DFT results

With PBEsol, we obtain for AgCd2AlS4 [I-42m] (remark: doubtful) a static dielectric constant of 9.
Calculations on XeBr2 [No. 139] with r2SCAN+D4 yield a static dielectric constant of 3.
Calculations on YAgMo2O8 [P-3m1] with PBEsol yield a static dielectric constant of 10.
With PBEsol, we obtain for In2Al3PAs4 [Imm2] (+3% biaxial strain in the (001) plane, other dimensions held) (remark: doubtful) a static dielectric constant of 15.
With PBEsol, we obtain for AsSeF [No. 186] a static dielectric constant of 77.
With PBEsol, we obtain for Na5NpO6 [C2/m] (+1.5% biaxial strain in the (100) plane) a static dielectric constant of 14.
Calculations on SnSi2O6 [C2] with PBEsol yield a static dielectric constant of 6.
With PBEsol, we obtain for CdSbO2Cl [C2/m] a static dielectric constant of 37.
With PBEsol, we obtain for ordered Ga0.2Al0.8N [No. 82] (under uniaxial strain of +3% in the [110] direction, other dimensions fixed) a static dielectric constant of 9.
Calculations on AlNaGeSe4 [No. 82] with PBEsol yield a static dielectric constant of 9.
Calculations on RbAlHf2O6 [P4/mmm] with PBEsol yield a static dielectric constant of 22.
With PBEsol, we obtain for Li2O8IBr [No. 119] a static dielectric constant of 27.
With PBEsol, we obtain for Ba2BiPO6 [Fm-3m] a static dielectric constant of 49.
Calculations on Al2Mg2O5 [No. 194] with PBEsol yield a static dielectric constant of 10.
With PBEsol, we obtain for B1 NaF a static dielectric constant of 5. As measured, NaF (Fm-3m) has a static permittivity of 5.08 (298 K, at 5 kHz).
Calculations on tetragonal perovskite ZrSrO3 with PBEsol yield a static dielectric constant of 50. In experiments on ZrSrO3 (perovskite, Pnma), the static permittivity is 30 (ceramic).
With r²SCAN, we obtain for La6UO12 [R-3] (+1.5% biaxial strain in the (0001) plane, other dimensions held) a static dielectric constant of 20.
With PBEsol, we obtain for LiLa2NbO6 [P21/c] a static dielectric constant of 34.
Calculations on Rb2TeCl4Br2 [No. 139] with PBEsol yield a static dielectric constant of 11.
With PBEsol, we obtain for SnPd2Lu2Li2Si [No. 160] (remark: doubtful) a static dielectric constant of 26.
With PBEsol, we obtain for Tl3AsS3 [No. 160] (-0.8% (0001) biaxial strain) (remark: doubtful) a static dielectric constant of 26.
Calculations on hexagonal La2O3 [P-3m1] (+1% biaxial strain in the (11-20) plane) with PBEsol yield a static dielectric constant of 27. Measurements on unstrained La2O3 (P-3m1) find a static permittivity of 30 (approximate).
Calculations on Cs2UO2Cl4 [C2/m] (+2.25% biaxial strain in the (001) plane) with r²SCAN yield a static dielectric constant of 6.
Calculations on GaAgCl3Br [No. 1] with PBEsol yield a static dielectric constant of 5.